Q: What does r2SCAN+rVV10 give for Au1 La6 Te5 (C2/m)?
A: The formation energy is -1.68 eV/atom.

Task: estimate the r2SCAN meta-GGA result for As3 La2 Pd4 Te1 (P4̄m2).
Answer: formation energy -0.94 eV/atom

Task: estimate the r2SCAN meta-GGA result for Ba2Cu3AuAs4 (P-4m2).
Answer: formation energy -0.60 eV/atom

Task: estimate the r2SCAN meta-GGA result for Cu1 Ga1 Ti1 (P6₃/mmc).
Answer: formation energy -0.38 eV/atom

Task: estimate the r2SCAN meta-GGA result for Ga1 Mg1 Ti1 Zn1 (Pmmm).
Answer: formation energy -0.29 eV/atom

Q: What does r2SCAN+U give for Au1 Cu1 O4 Zn1 (Imma)?
A: The formation energy is -0.70 eV/atom.

Q: What does r2SCAN meta-GGA give for Fe3 Ti2 (I4/mmm)?
A: The formation energy is -0.16 eV/atom.

Task: estimate the r2SCAN+rVV10 result for C1 Ge3 Te4 Y8 (R3̄m).
Answer: formation energy -1.31 eV/atom

Task: estimate the r2SCAN meta-GGA result for Cu1 La1 Rh1 Sn2 (P2₁/m).
Answer: formation energy -0.67 eV/atom

Q: What does r2SCAN+rVV10 give for Mo1 Nb2 Se4 Te2 (R3m)?
A: The formation energy is -0.77 eV/atom.

Task: estimate the r2SCAN+rVV10 result for As2 I3 Sb1 Sr6 (C2/m).
Answer: formation energy -1.66 eV/atom

Q: What does r2SCAN+rVV10 give for Br4 I2 Th1 Tl2 (C2/m)?
A: The formation energy is -1.37 eV/atom.

Task: estimate the r2SCAN meta-GGA result for Rh4 Sn6 Sr1 (I4̄2m).
Answer: formation energy -0.59 eV/atom

Task: estimate the r2SCAN meta-GGA result for Cd1 F10 Sr4 (I4/m).
Answer: formation energy -3.88 eV/atom

Task: estimate the r2SCAN meta-GGA result for Cr3 Fe1 Zr2 (C2/m).
Answer: formation energy 0.07 eV/atom

Q: What does r2SCAN meta-GGA give for Al1 Au3 Ti2 (P2/m)?
A: The formation energy is -0.45 eV/atom.

Task: estimate the r2SCAN+U result for Cu3 Fe4 Mg1 O12 (Im3̄).
Answer: formation energy -1.32 eV/atom

Task: estimate the r2SCAN meta-GGA result for Ge1 Nb1 (P2₁2₁2₁).
Answer: formation energy -0.39 eV/atom

Q: What does r2SCAN meta-GGA give for Al13 S21 Tl3 (Cm)?
A: The formation energy is -1.20 eV/atom.

Task: estimate the r2SCAN meta-GGA result for Ba1 F1 H3 Mg1 (Cmcm).
Answer: formation energy -1.36 eV/atom

Q: What does r2SCAN meta-GGA give for Mn2 Ni1 Sn3 (Cmmm)?
A: The formation energy is -0.07 eV/atom.

Q: What does r2SCAN meta-GGA give for KSnIO6 (P312)?
A: The formation energy is -1.15 eV/atom.

Q: What does r2SCAN+rVV10 give for Hg1 O8 Re2 (P3̄)?
A: The formation energy is -1.46 eV/atom.

Task: estimate the r2SCAN meta-GGA result for Cu2 K1 P2 Y1 (P3̄m1).
Answer: formation energy -0.86 eV/atom

Q: What does r2SCAN meta-GGA give for Cu4 Ge4 Sm3 (Immm)?
A: The formation energy is -0.68 eV/atom.

Task: estimate the r2SCAN+rVV10 result for Br2 Ge1 I1 Tl1 (Cm).
Answer: formation energy -0.61 eV/atom

Task: estimate the r2SCAN+rVV10 result for C₄H₆EuN₃O₇ (P3₂21).
Answer: formation energy -1.03 eV/atom

Q: What does r2SCAN meta-GGA give for Y6SnSi2 (Immm)?
A: The formation energy is -0.68 eV/atom.

Q: What does r2SCAN+U+rVV10 give for K2VCl4 (I4/mmm)?
A: The formation energy is -1.97 eV/atom.

Q: What does r2SCAN meta-GGA give for MgRh2Ga2 (P4/mbm)?
A: The formation energy is -0.68 eV/atom.

Q: What does r2SCAN+rVV10 give for Ge1 In1 Na1 Se4 (I4̄)?
A: The formation energy is -0.70 eV/atom.

Q: What does r2SCAN meta-GGA give for Ba1 Be1 N4 Th2 (Cmcm)?
A: The formation energy is -1.51 eV/atom.